{"formula": "isolated slab with 8 metal-atom layers built from bulk ferroelectric Pca21 ZrO2 in the (100) orientation", "case": "bulk P along [001], 2 surface oxygen per face per 26 Å² cell replaced, each by 2 fluorine atoms", "xc": "r²SCAN on r²SCAN+rVV10 geometries", "remark": "not checked against measurements", "specific surface energy (mean of both faces, relative to the crystal and free HF and H2O at 0 K) [J/m²]": -1.24, "excess energy over the bulk monoclinic (P21/c) polymorph and free HF and H2O molecules at 0 K [meV per cation]": -199.0, "parent-crystal ΔE vs. bulk monoclinic (P21/c) [meV per cation]": 50.0, "reaction energy ΔE_r of the pristine film with HF, releasing H2O, per O replaced by 2 F (negative if favourable) [eV]": -2.210, "unsigned vacuum potential jump ΔV_vac between opposite faces [eV]": 0.00}
{"formula": "a free-standing (100) film of 6 cation layers cut from monoclinic (P21/c) Hf0.5Zr0.5O2", "case": "Hf and Zr in alternate planes, with 1 HF taken up on each face per 27 Å² cell", "xc": "one-shot HSE06 on r²SCAN+rVV10 orbitals and geometries", "remark": "not checked against measurements", "specific surface energy (mean of both faces, relative to the crystal and free HF at 0 K) [J/m²]": 0.44, "total energy referenced to the bulk monoclinic (P21/c) crystal and isolated HF molecules at T = 0 K [meV per cation]": 124.4, "ΔE per adsorbed HF with respect to the clean film (negative when adsorption is favored) [eV]": -2.195}
{"formula": "C2/m β-Ga2O3 as a free-standing (001) film of 8 cation layers", "case": "indexing cell: 12.2 × 3.0 × 5.8 Å, adsorbates: none", "xc": "r²SCAN on r²SCAN+rVV10 geometries", "remark": "not checked against measurements", "specific surface energy (mean of both faces) [J/m²]": 1.62, "energy relative to the bulk β (C2/m) phase [meV per cation]": 235.0, "unsigned vacuum potential jump ΔV_vac between opposite faces [eV]": 0.00}
{"formula": "a free-standing (100) film of 4 cation layers cut from rutile (P42/mnm) GeO2", "case": "bare", "xc": "r²SCAN+rVV10", "remark": "not checked against measurements", "specific surface energy (mean of both faces) [J/m²]": 1.47, "energy relative to bulk rutile (P42/mnm) [meV per cation]": 580.8, "unsigned vacuum potential jump ΔV_vac between opposite faces [eV]": 0.00}
{"formula": "isolated slab with 6 metal-atom layers built from bulk ferroelectric Pca21 HfO2 in the (010) orientation", "case": "polar axis [001], replacements of 3 O by 2 N, 1 per side per 26 Å² cell", "xc": "one-shot HSE06 on r²SCAN+rVV10 orbitals and geometries", "remark": "not checked against measurements", "specific surface energy (mean of both faces, relative to the crystal and free NH3 and H2O at 0 K) [J/m²]": 4.70, "excess energy over the bulk monoclinic (P21/c) polymorph and free NH3 and H2O molecules at 0 K [meV per cation]": 1359.0, "parent-crystal ΔE vs. bulk monoclinic (P21/c) [meV per cation]": 71.9, "reaction energy per 3 O replaced by 2 N in the bare film, consuming NH3 and releasing H2O (negative if favorable) [eV]": 4.546, "Δ(E_vac − E_VBM) relative to the bare film (bulk VBM, mean of the two faces) [eV]": -0.29}
{"formula": "a free-standing (110) film of 3 cation layers cut from rock salt (Fm-3m) AlN", "case": "bare", "xc": "HSE06 on r²SCAN+rVV10 geometries", "remark": "not checked against measurements; unsure, as the film's gap is nearly or fully closed in r2SCAN+rVV10", "specific surface energy (mean of both faces) [J/m²]": 3.88, "ΔE vs. bulk WZ (P63mc) [meV per cation]": 2166.3}
{"formula": "6-cation-layer unsupported (112) slab of anatase TiO2 (space group I41/amd)", "case": "no adsorbates", "xc": "HSE06 on r²SCAN+rVV10 geometries", "remark": "not checked against measurements", "specific surface energy (mean of both faces) [J/m²]": 0.87, "unsigned vacuum potential jump ΔV_vac between opposite faces [eV]": 0.01}
{"formula": "ruthenium aluminide", "sg": "Pm-3m", "case": "crystal surface cut parallel to the (4 3 -1) plane, off-cut from (110), not reconstructed", "xc": "r²SCAN+rVV10 on rescaled PBEsol geometries", "remark": "not checked against measurements; run without spin, though a magnetic state lies lower", "specific surface energy [J/m²]": 2.94}
{"formula": "(021) scandium monosilicide surface", "sg": "Cmcm", "case": "outer planes as cut: Si/Si/Sc/Sc at depths of 0.0/0.5/1.6/1.8 Å, axes: 4.0 × 9.9 × 3.7 Å", "xc": "r²SCAN+rVV10//rev-vdW-DF2", "remark": "not checked against measurements", "specific surface energy (at mid-range chemical potentials) [J/m²]": 2.31}
{"formula": "a free-standing (100) film of 3 cation layers cut from body-centred tetragonal (P42/mnm) ZnO", "case": "indexed on a 5.5 × 5.5 × 3.3 Å cell, bare", "xc": "HSE06 on r²SCAN+rVV10 geometries", "remark": "not checked against measurements", "specific surface energy (mean of both faces) [J/m²]": 0.66, "ΔE vs. bulk WZ (P63mc) [meV per cation]": 295.7, "energy of the crystal that it was cut from relative to the bulk wurtzite (P63mc) phase [meV per cation]": 48.9, "unsigned vacuum potential jump ΔV_vac between opposite faces [eV]": 0.00}
{"formula": "5-cation-layer free-standing (100) slab of NaCl-type GaN (Fm-3m)", "case": "no adsorbates", "xc": "LDA on r²SCAN+rVV10 geometries", "remark": "not checked against measurements", "specific surface energy (mean of both faces) [J/m²]": 1.25, "ΔE vs. bulk WZ (P63mc) [meV per cation]": 1151.0, "energy of the crystal that it was cut from relative to the bulk wurtzite (P63mc) phase [meV per cation]": 872.5, "unsigned vacuum potential jump ΔV_vac between opposite faces [eV]": 0.01}
{"formula": "(110) Rh2Si surface", "sg": "Pnma", "case": "outer planes as cut: Rh/Rh/Si/Si at depths of 0.0/0.4/0.6/0.8 Å, axes: 5.5 × 3.9 × 7.4 Å", "xc": "rev-vdW-DF2", "remark": "not checked against measurements", "specific surface energy [J/m²]": 2.38}
{"formula": "(103) zirconium trialuminide surface", "sg": "I4/mmm", "case": "outer planes as cut: Zr/Al/Zr/Al at depths of 0.0/0.5/0.9/1.3 Å, axes: 4.0 × 4.0 × 17.3 Å", "xc": "rev-vdW-DF2", "remark": "not checked against measurements", "specific surface energy (at mid-range chemical potentials) [J/m²]": 2.42, "specific surface energy (Al-poor limit) [J/m²]": 2.24, "specific surface energy (Al-rich limit) [J/m²]": 2.59}
{"formula": "(0001) titanium surface", "sg": "P63/mmc", "case": "no reconstruction", "xc": "r²SCAN+rVV10 on rescaled PBEsol geometries", "remark": "not checked against measurements", "specific surface energy [J/m²]": 2.40, "experimental value": "Ti (Im-3m): mean surface energy = 1.7 J/m² (high temperature, near melting point)"}
{"formula": "(111) aluminum surface", "sg": "Fm-3m", "case": "no reconstruction", "xc": "DFT-PBEsol", "remark": "not checked against measurements", "specific surface energy [J/m²]": 0.97, "experimental value": "Al (fcc, Fm-3m): mean surface energy = 1.1 J/m²"}